First-principles data

1. Al2O3 on the As-terminated In0.5Ga0.5As(001) surface, O atom (bonded to 3 Al at 1.76 to 1.88 Å; 4.9 Å into the amorphous Al2O3 from the interface) in a stack: r2SCAN ΔSCF on HSE06 geometries (remark: atoms' shifts narrowly missed their lab check; one small model of the interface; the alloy is an ordered stand-in) O 1s chemical shift from the average binding energy in the bulk-like region of the amorphous Al2O3 -0.61 eV
2. ordered Hf0.5Zr0.5O2 (space group Pc), Sr on the Hf site next to interstitial H, polar orthorhombic phase, Hf and Zr in alternate (001) planes, charge -1, C1 symmetry, local vibrational mode: the highest of 2, mainly a stretch of O-H: r2SCAN fractional contribution of the defect's hydrogen atom to the kinetic energy of the mode 0.94, mode kinetic energy fraction on O at 0.97 Å from the defect's H 0.06
3. B_Si at a Si dangling-bond site backed by three Si atoms near the Si(001)/HfO2 interface, 0.6 Å inside the Si from interface 1, where its top (001) surface meets HfO2: HSE06 (remark: one site in one model; this method missed its lab check) Fermi contact coupling of 11B at the atom carrying the most spin, charge state -1 46.4 MHz
4. gas-phase reaction AlHF2 → AlHF + F: a collision-limit estimate on CCSD(T)//PBE0-D3(BJ) with Lindemann falloff (remark: not checked against measurements) log10(k_max / s⁻¹) at 300 °C in 100 Pa N2, with k_max an upper bound on the rate constant -46.4
5. Ta (space group Im-3m), dissolved Cu: PBEsol on r2SCAN geometries (remark: the same calculation in r2SCAN missed its lab check) activation energy for interstitial diffusion at equilibrium, referenced to the most stable site 3.09 eV
6. the gas-phase dissociation Fe(CO)3(PH3) → Fe(CO)2(PH3) + CO: r2SCAN-D4//ωB97X-D3(BJ) (remark: not checked against measurements; a ground state's spin is unsure) BDE(0 K) 1.79 eV
7. HfO2 in the monoclinic P21/c phase, Gd substituting on 3.12% of cation sites and F on 1.56% of anion sites, zero stress, one Hf31GdO63F special quasirandom structure (SQS): LDA (remark: not checked against measurements) tr(ε∞)/3 4.93
8. CuAu-type In0.5Ga0.5As, Si on the In site next to a Ga vacancy, ordered alloy, ground-state structure in each charge state: HSEsol (remark: not checked against measurements) (1−/2−) defect level above the top of the valence band 0.34 eV, pressure derivative of the (-1/-2) level position above the valence-band maximum -1 meV/GPa, pressure coefficient of the depth of the (-1/-2) charge transition level below the conduction band edge 97 meV/GPa
9. gas-phase reaction SnCl3(OEt) → SnCl3(OH) + C2H4: CCSD(T)//PBE0-D3(BJ) (remark: not checked against measurements) ΔH‡ (298 K), one step 245.3 kJ/mol
10. reaction Co(Cp)* → Co(cyclo[CCHCHCHCH])* + H* on Al/Co-terminated CoAl(110): harmonic transition-state theory on rev-vdW-DF2 (remark: this method missed its lab check on barriers) log10 k_fwd (s⁻¹) at 200 °C 2.7, log10 k_fwd (s⁻¹) at 300 °C 4.3, log10 k_fwd (s⁻¹) at 400 °C 5.5, log10 of the reverse rate coefficient in s⁻¹ per surface site at 300 °C, for unit coverages of the reacting species 6.8
11. third transition state in the aqueous cleavage of the In-O bond of In(OH)2(H2O)-OGa(OH)2(H2O) (a cluster model of an oxide of In, Ga, Zn or Sn, such as IGZO or ITO) by oxalic acid, 3 further explicit waters, etchant at 1 mol/L, a path on which the metal first binds the new group; at this point: In-O breaks: ωB97M-V/SMD//B3LYP-D4 Wiberg bond index of the In–O bond to the leaving group 0.05, IAO partial charge of the central In 1.63 e, IAO partial charge of the leaving oxygen atom -0.92 e
12. Te diffusion along the Σ5 (210)[001] symmetric tilt grain boundary in fcc Ag: r2SCAN (remark: this method missed its lab check) vacancy-mediated migration barrier of substitutional Te on Ag sites along [1-20], as an Te–vacancy pair 0.58 eV, Em^[001] (Te interstitial/interstitialcy) 0.65 eV, Em^[1-20] (Te interstitial/interstitialcy) 0.64 eV
13. gas-phase dissociative electron attachment e⁻ + ZrPhCl3 → ZrCl3⁻ + Ph: B2GP-PLYP-D3(BJ)//ωB97X-D3(BJ) (remark: not checked against measurements; a ground state's spin is unsure; spin-contaminated) thermochemical threshold at 0 K 2.30 eV
14. zinc blende AlN doped with 16.7% La on the cation sites, zero stress, one Al40La8N48 special quasirandom structure (SQS): r2SCAN+rVV10 (remark: not checked against measurements) relative energy with respect to the wurtzite phase 55.9 meV per formula unit
15. lone Ru adatom on two epitaxial Ag monolayers strained to the in-plane lattice of the underlying W(110): RPBE (remark: the same calculation in r2SCAN+rVV10 missed its lab check on metal adatoms; a lower site may have been missed; the adatom is partly embedded, or the surface buckles under it; probably depends on the cell's size; the added element's arrangement is assumed) adsorption energy referenced to the isolated gas-phase atom (negative if bound) -2.247 eV
16. GaAs (space group F-43m), Ga on As's site at the As core of the 90° Shockley partial, Burgers vector 1/6⟨112⟩, line along ⟨110⟩, glide plane (111), core structure: glide set, with the double-period reconstruction, one defect per 16.0 Å of line: HSE06 on r2SCAN geometries (remark: not checked against measurements) thermodynamically stable defect charge state at the core, midgap Fermi level -2 e, most stable charge state in the bulk with the Fermi level at mid-gap -1 e, ε(+1/0) − E_VBM in the bulk 0.13 eV, ε(0/-1) − E_VBM in the bulk 0.33 eV, ε(-1/-2) − E_VBM in the bulk 0.73 eV
17. the gas-phase dissociative ionization e⁻ + Si(OMe)3(OAc) → Si(OMe)2(OAc)⁺ + OCH3 + 2 e⁻: ωB97M-V//ωB97X-D3(BJ) (remark: not checked against measurements) thermochemical threshold at 0 K 10.43 eV
18. the reactant complex of the gas-phase reaction Mo(CO)5 + Si(OH)(NH2)3 → MoH(OSi(NH2)3)(CO)5, singlet; second reactant: a molecular model of a silanol on nitride; surface modeled: silicon nitride: PW6B95-D3(BJ)//ωB97X-D3(BJ) (remark: not checked against measurements) enthalpy at 298 K with respect to the infinitely separated reactants -123.4 kJ/mol
19. the reaction CH2NH* → CHNH* + H* on Ni/Si-terminated NiSi(010) (axes b < a < c): harmonic transition-state theory on r2SCAN+rVV10//rev-vdW-DF2 (remark: the same calculation in rev-vdW-DF2 missed its lab check on barriers) log10 k_fwd (s⁻¹) at 200 °C 3.3, log10 k_fwd (s⁻¹) at 300 °C 5.1, log10 k_fwd (s⁻¹) at 400 °C 6.4, log10 of the reverse rate coefficient in s⁻¹ per surface site at 300 °C, for unit coverages of the reacting species 6.3, log10 γ at 300 °C, γ = reaction probability per gas-surface collision 0.0
20. gas-phase formation of MoO2(CH3O)Br and HBr from MoO2Br2 and CH3OH by protonolysis: PBE0-D3(BJ)//ωB97X-D3(BJ) (remark: the same calculation in ωB97M-V missed its lab check on activation energies) Δ‡H at 298 K (singlet PES, referenced to separated reactants) 29.2 kJ/mol
21. TMSCl adsorbed on the clean Ir(111) surface, undissociated, 0.98 molecules/nm²: r2SCAN+rVV10 (remark: at best metastable, as a reacted form is lower in r2SCAN+rVV10) Bader charge on the adsorbate (net, positive for electron loss) 0.09 e, ΔΦ_ads -1.33 eV
22. Rh grown pseudomorphically on Ir(111): r2SCAN+rVV10 (remark: this method missed its lab check on wetting) ΔE per atom for adding monolayer 1 from unstrained bulk metal (< 0 for wetting) -0.11 eV, layer 2 addition energy per atom, relative to the equilibrium bulk metal -0.01 eV, layer 3 addition energy per atom, relative to the equilibrium bulk metal 0.01 eV, change in surface free energy from the first ML at 0 K, with the metal chemical potential set to the bulk metal -0.29 J/m2, cohesive energy per atom of the first monolayer on the substrate, including film–substrate bonding, vs. free atoms (positive = bound) 5.90 eV, energy per film atom to move the first monolayer from on top of the substrate to just below its top layer 0.06 eV
23. rutile modification of TiO2, (111) layer, 0% equibiaxial strain, P42/mnm monodomain, rutile aristotype axes a ≤ b, constant-strain conditions at 0 K: r2SCAN+rVV10 with PBEsol's Born charges and ε∞ (remark: this method missed its lab check; undoped rutile TiO2 comes out much too soft) average total (electronic + ionic) dielectric constant 326, static dielectric constant εs normal to the film plane 360, total (electronic + ionic) dielectric constant along a 272, static permittivity εb 272, static dielectric tensor component εcc 435
24. ZnO:Mo (P6_3mc, N_Mo = 8.8×10²⁰ cm⁻³, substitutional on 2.08% of the Zn sublattice), regularly spaced neutral dopants, constrained to the pristine r2SCAN cell, no SO coupling: TASK on r2SCAN geometries (remark: not checked against measurements) impurity scattering potential for electrons (rms matrix element times cell volume) at q = 0.60 Å⁻¹ and 1.05 eV from the conduction band edge 34 eV Å³